dissociation step *Rh(C2H4)F5 → *RhF5 + *C2H4 on the (110) facet of RhAl terminated by both Al and Rh
functional: harmonic transition-state theory on r²SCAN+rVV10//rev-vdW-DF2
remark: the same calculation in rev-vdW-DF2 missed its lab check on barriers; only an estimate, as no saddle converged; further bonds break past the saddle
log10 of the rate constant of the forward reaction in s⁻¹ at 200 °C: 3.7
log10 of the rate constant of the forward reaction in s⁻¹ at 300 °C: 5.6
log10 of the rate constant of the forward reaction in s⁻¹ at 400 °C: 6.9
log10 of the backward rate constant in site⁻¹ s⁻¹ at 300 °C and unit coverages: -8.3

the gas-phase dissociative ionization e⁻ + Sb(iPr)Cl2 → Sb(iPr)Cl⁺ + Cl + 2 e⁻
functional: PBE0-D3(BJ)//ωB97X-D3(BJ)
remark: not checked against measurements
thermochemical onset at 0 K: 11.13 eV

missing O atom near the SiO2-on-Si3N4 interface, d = 4.1 Å from interface 2 into a-SiO2, local coordination 2 × Si
functional: hybrid DFT (HSE06)
remark: one site in one model; not converged with the cell's size; this method missed its lab check
U_eff (q = +1): 0.54 eV
U_eff (q = 0): -0.10 eV

α-cristobalite SiO2(101) with 4.9 single silanols per nm², C atom (in C8H21HfO4; bonded to 3 H and C; C-C 1.52 Å; one of 2 alike) of reacted Hf(OEt)4 (turned into C8H21HfO4 (with H from the slab, on O)), coverage 0.61 per nm²
functional: r²SCAN ΔSCF on r²SCAN+rVV10 geometries
remark: its lab check passed, but had no case like this; other products may be lower
C 1s XPS peak position on a binding-energy scale zeroed at the adsorbate-free surface's vacuum level and calibrated with one measured line: 289.75 eV